Relaxed structures from a DFT study of As on Si's site next to interstitial C in SiC (P63mc); 4H polytype

They can include metastable forms, forms that only their symmetry keeps from distorting, and reference structures, such as a clean host or a free molecule. Many lattices were held, and may come from another functional. Learned potentials proposed many of the starting structures, and made any amorphous part.

A supercell with the defect (1 As, 49 C and 47 Si atoms, charge -1), relaxed in r2SCAN:
97
Lattice="9.2337 5.3311 0 -9.2337 5.3311 0 0 5.3311 10.0772" pbc="T T T"
Si -6.163 5.326 0
Si 0.01 5.34 -0.001
Si 3.086 5.329 0
Si -3.095 5.354 0.015
Si -4.641 7.979 0.01
Si -1.539 7.982 0
Si 1.56 7.978 0.007
Si 6.103 5.245 0.077
Si 0.051 10.579 0.075
C -1.539 2.643 1.811
C 1.539 2.667 1.881
C -6.159 5.326 1.893
C -3.078 5.342 1.901
C -0.001 5.333 1.887
C 3.08 5.326 1.894
C 6.12 5.313 1.93
C -4.624 7.992 1.904
C -1.539 8.004 1.895
C 1.545 7.99 1.9
C 4.615 7.996 1.888
C 0.036 10.645 1.928
Si -0.018 1.79 2.49
Si -4.615 4.441 2.514
Si -1.539 4.404 2.472
Si 1.537 4.441 2.511
Si -6.162 7.102 2.522
Si -3.077 7.107 2.531
Si 0.001 7.102 2.52
Si 3.085 7.102 2.524
Si 6.174 7.118 2.494
Si -1.538 9.796 2.511
Si 4.602 4.432 2.554
Si 1.555 9.762 2.55
C -1.537 4.432 4.39
C 1.545 4.444 4.406
C -6.15 7.104 4.414
C -3.067 7.108 4.427
C -0.005 7.105 4.414
C 3.074 7.104 4.415
C 6.151 7.121 4.403
C -4.622 9.77 4.438
C -1.535 9.838 4.368
C 1.547 9.77 4.436
C 4.611 9.773 4.406
C 0.008 12.458 4.397
Si -3.072 5.313 5.005
Si -0.008 5.319 5.005
Si 3.075 5.332 5.05
Si -7.685 7.999 5.03
Si 1.532 7.993 5.048
Si 4.61 7.995 5.032
Si 7.695 7.994 5.03
Si -1.533 8.076 4.977
Si 0.01 10.694 5.035
Si 3.084 10.663 5.05
Si -4.609 7.996 5.053
Si -3.084 10.685 5.05
C -1.504 8.478 6.721
C 0.065 5.211 6.897
C -4.598 7.994 6.925
C 1.521 7.993 6.929
C 4.563 7.979 6.918
C 6.078 10.514 6.891
C -6.175 10.664 6.936
C -3.13 10.744 6.932
C 3.099 10.664 6.936
C 0.059 10.775 6.917
C -1.539 13.319 6.927
C 1.591 13.323 6.916
Si 0.042 9.009 7.521
Si 1.523 6.225 7.575
Si 6.103 8.784 7.556
Si -6.137 8.892 7.558
Si -3.089 8.941 7.557
Si 3.063 8.888 7.56
Si -4.653 11.568 7.563
Si -1.545 11.553 7.555
Si 1.583 11.583 7.56
Si 4.643 11.557 7.575
Si 0.046 14.127 7.557
As -1.554 5.826 7.721
C -1.675 7.562 7.837
C 0.043 8.947 9.423
C 1.516 6.215 9.463
C 6.127 8.833 9.455
C -6.16 8.884 9.454
C 3.078 8.886 9.455
C -3.139 8.973 9.467
C 4.64 11.548 9.464
C -4.646 11.56 9.461
C -1.54 11.551 9.458
C 1.562 11.556 9.457
C 0.026 14.167 9.455
Si -1.554 7.936 9.728
C 7.692 11.302 9.661
Si -4.601 8.018 10.074
Si 1.521 8.014 10.066

A supercell with the defect (1 As, 49 C and 47 Si atoms, charge -1), relaxed in HSE06:
97
Lattice="9.2337 5.3311 0 -9.2337 5.3311 0 0 5.3311 10.0772" pbc="T T T"
Si -6.164 5.327 0
Si 0.01 5.342 0
Si 3.086 5.329 0
Si -3.094 5.354 0.014
Si -4.642 7.979 0.01
Si -1.539 7.983 0
Si 1.561 7.978 0.008
Si 6.103 5.245 0.076
Si 0.052 10.578 0.075
C -1.539 2.643 1.807
C 1.538 2.666 1.882
C -6.159 5.326 1.893
C -3.078 5.341 1.9
C -0.001 5.334 1.889
C 3.08 5.326 1.894
C 6.119 5.313 1.931
C -4.624 7.991 1.904
C -1.539 8.005 1.895
C 1.545 7.99 1.901
C 4.616 7.996 1.887
C 0.036 10.645 1.928
Si -0.019 1.79 2.489
Si -4.615 4.441 2.513
Si -1.539 4.402 2.471
Si 1.537 4.441 2.511
Si -6.162 7.102 2.522
Si -3.077 7.106 2.53
Si 0 7.103 2.522
Si 3.085 7.102 2.524
Si 6.175 7.119 2.492
Si -1.538 9.796 2.51
Si 4.602 4.431 2.554
Si 1.555 9.762 2.551
C -1.538 4.431 4.389
C 1.545 4.443 4.406
C -6.15 7.104 4.414
C -3.068 7.107 4.426
C -0.006 7.105 4.417
C 3.073 7.104 4.415
C 6.15 7.121 4.402
C -4.623 9.77 4.438
C -1.536 9.838 4.369
C 1.547 9.77 4.437
C 4.611 9.772 4.406
C 0.008 12.457 4.397
Si -3.072 5.312 5.005
Si -0.008 5.317 5.005
Si -7.685 7.998 5.029
Si 1.531 7.993 5.049
Si 4.609 7.995 5.032
Si 7.695 7.993 5.029
Si -1.535 8.076 4.977
Si -3.084 10.686 5.049
Si 0.009 10.692 5.037
Si 3.074 5.332 5.05
Si -4.608 7.995 5.052
Si 3.084 10.663 5.05
C -1.515 8.48 6.724
C 0.063 5.206 6.897
C -4.595 7.994 6.926
C 1.517 7.994 6.93
C 4.56 7.98 6.918
C 6.083 10.516 6.892
C -6.177 10.665 6.937
C 3.1 10.665 6.937
C -3.133 10.751 6.93
C 0.059 10.775 6.918
C -1.539 13.319 6.927
C 1.592 13.322 6.916
Si 0.036 9.006 7.525
Si 1.518 6.225 7.576
Si 6.103 8.784 7.557
Si -6.136 8.892 7.558
Si 3.06 8.89 7.56
Si -3.092 8.955 7.553
Si -4.656 11.571 7.563
Si -1.544 11.553 7.555
Si 1.584 11.582 7.561
Si 4.647 11.558 7.575
Si 0.047 14.124 7.557
As -1.55 5.824 7.721
C -1.645 7.558 7.837
C 0.043 8.95 9.427
C 1.515 6.215 9.463
C 6.126 8.833 9.455
C -6.159 8.884 9.454
C 3.078 8.886 9.455
C -3.136 8.972 9.46
C 4.64 11.547 9.464
C -4.646 11.56 9.461
C -1.54 11.552 9.458
C 1.563 11.557 9.457
C 0.026 14.166 9.455
Si -1.552 7.932 9.722
C 7.692 11.3 9.657
Si -4.6 8.017 10.071
Si 1.52 8.014 10.066

A supercell with the defect (1 As, 49 C and 47 Si atoms, charge -1), relaxed in PBEsol:
97
Lattice="9.2337 5.3311 0 -9.2337 5.3311 0 0 5.3311 10.0772" pbc="T T T"
Si -6.166 5.329 -0.001
Si -3.091 5.342 0
Si 3.084 5.326 0
Si 0.015 5.359 0.015
Si -4.641 7.979 0.007
Si 1.561 7.98 0.01
Si 6.096 5.246 0.077
Si 0.054 10.575 0.077
C -1.54 2.643 1.794
C 1.539 2.665 1.887
C -6.161 5.326 1.893
C -3.08 5.334 1.888
C -0.003 5.342 1.901
C 3.078 5.325 1.893
C 6.115 5.315 1.932
C -4.626 7.991 1.901
C -1.542 8.006 1.895
C 1.543 7.992 1.904
C 4.615 7.997 1.881
C 0.035 10.644 1.933
Si -0.02 1.787 2.492
Si -4.616 4.441 2.51
Si -1.54 4.403 2.469
Si 1.535 4.441 2.512
Si -6.163 7.101 2.524
Si -3.079 7.103 2.522
Si -0.003 7.108 2.531
Si 3.084 7.102 2.522
Si 6.173 7.121 2.488
Si -1.542 9.797 2.509
Si 4.598 4.43 2.554
Si 1.554 9.762 2.555
C -1.541 4.43 4.385
C 1.546 4.44 4.404
C -6.15 7.103 4.415
C -3.071 7.105 4.417
C -0.008 7.107 4.426
C 3.072 7.104 4.413
C 6.149 7.127 4.394
C -4.625 9.769 4.439
C -1.542 9.837 4.37
C 1.545 9.77 4.439
C 4.61 9.775 4.404
C 0.004 12.451 4.4
Si -3.072 5.317 5.003
Si -0.007 5.312 5.001
Si -7.688 7.994 5.03
Si 4.607 7.999 5.029
Si 7.693 7.993 5.03
Si -1.541 8.073 4.975
Si -3.088 10.692 5.036
Si 0.005 10.683 5.047
Si 3.071 5.333 5.052
Si -4.61 7.993 5.05
Si 1.532 7.997 5.052
Si 3.081 10.661 5.051
C -1.579 8.472 6.731
C 0.077 5.179 6.885
C -4.6 7.993 6.932
C 1.519 7.996 6.925
C 4.559 7.992 6.915
C 6.081 10.541 6.894
C -6.183 10.666 6.938
C 0.05 10.745 6.93
C 3.097 10.664 6.936
C -3.141 10.78 6.916
C -1.542 13.318 6.926
C 1.591 13.309 6.915
Si -3.131 9.017 7.526
Si 1.504 6.228 7.574
Si 6.104 8.794 7.556
Si -6.147 8.891 7.56
Si 3.055 8.892 7.556
Si 0.022 8.952 7.561
Si -4.669 11.585 7.561
Si -1.54 11.553 7.555
Si 1.577 11.57 7.564
Si 4.629 11.559 7.576
Si 0.049 14.11 7.554
As -1.525 5.811 7.723
C -1.404 7.56 7.841
C -3.126 8.948 9.425
C 1.511 6.218 9.464
C 6.126 8.838 9.452
C -6.16 8.887 9.454
C 3.079 8.884 9.452
C 0.054 8.971 9.465
C 4.634 11.548 9.463
C -4.643 11.556 9.456
C -1.542 11.553 9.457
C 1.564 11.561 9.46
C 0.025 14.165 9.451
Si -1.531 7.934 9.744
C 7.691 11.304 9.667
Si -4.602 8.014 10.065
Si 1.523 8.016 10.072
Si -1.541 13.317 10.076

A supercell with the defect (1 As, 49 C and 47 Si atoms, charge -1), relaxed in RPBE:
97
Lattice="9.2337 5.3311 0 -9.2337 5.3311 0 0 5.3311 10.0772" pbc="T T T"
Si -3.091 5.342 0
Si 3.084 5.326 0
Si 0.015 5.359 0.016
Si -4.641 7.979 0.007
Si 1.561 7.981 0.01
Si 6.096 5.247 0.078
Si 0.054 10.576 0.078
C -1.54 2.644 1.795
C 1.539 2.664 1.888
C -6.16 5.326 1.892
C -3.079 5.334 1.888
C -0.003 5.343 1.902
C 3.078 5.325 1.893
C 6.115 5.315 1.932
C -4.626 7.991 1.901
C -1.542 8.006 1.894
C 1.543 7.992 1.904
C 4.615 7.997 1.881
C 0.035 10.644 1.933
Si -0.02 1.788 2.493
Si -4.617 4.44 2.51
Si -1.54 4.403 2.47
Si 1.536 4.44 2.512
Si -6.163 7.101 2.525
Si -3.079 7.103 2.521
Si -0.002 7.108 2.531
Si 3.083 7.102 2.522
Si 6.173 7.121 2.489
Si -1.542 9.797 2.508
Si 4.597 4.43 2.554
Si 1.554 9.762 2.555
C -1.541 4.43 4.385
C 1.547 4.44 4.403
C -6.15 7.102 4.415
C -3.071 7.105 4.416
C -0.009 7.107 4.426
C 3.072 7.103 4.413
C 6.148 7.127 4.394
C -4.625 9.769 4.439
C -1.542 9.837 4.368
C 1.545 9.77 4.438
C 4.609 9.774 4.403
C 0.004 12.451 4.401
Si -3.073 5.317 5.001
Si -0.006 5.312 4.999
Si -7.688 7.994 5.03
Si 4.607 7.998 5.029
Si 7.693 7.993 5.029
Si -1.542 8.073 4.972
Si -3.088 10.692 5.036
Si 0.004 10.683 5.048
Si 3.071 5.332 5.051
Si -4.609 7.992 5.05
Si 1.531 7.997 5.052
Si 3.08 10.661 5.05
C -1.582 8.474 6.724
C 0.082 5.178 6.882
C -4.6 7.993 6.932
C 1.52 7.995 6.924
C 4.559 7.992 6.915
C 6.077 10.542 6.891
C -6.182 10.665 6.937
C 0.05 10.743 6.931
C 3.095 10.663 6.936
C -3.141 10.78 6.917
C -1.543 13.319 6.925
C 1.591 13.308 6.915
Si -3.129 9.016 7.525
Si 1.506 6.228 7.574
Si 6.104 8.795 7.556
Si -6.147 8.89 7.561
Si 0.018 8.947 7.562
Si 3.055 8.892 7.556
Si -4.668 11.585 7.561
Si -1.54 11.552 7.556
Si 1.575 11.569 7.564
Si 4.627 11.558 7.576
Si 0.049 14.11 7.554
As -1.524 5.811 7.723
C -1.396 7.562 7.843
C -3.126 8.948 9.426
C 1.511 6.218 9.464
C 6.126 8.838 9.452
C -6.16 8.887 9.455
C 3.079 8.884 9.452
C 0.055 8.973 9.469
C 4.634 11.548 9.463
C -4.643 11.556 9.456
C -1.542 11.552 9.457
C 1.564 11.561 9.46
C 0.025 14.165 9.452
Si -1.53 7.937 9.746
C 7.691 11.308 9.674
Si -4.602 8.014 10.066
Si 1.523 8.016 10.073
Si -6.167 10.661 10.076
Si -1.541 13.317 10.076
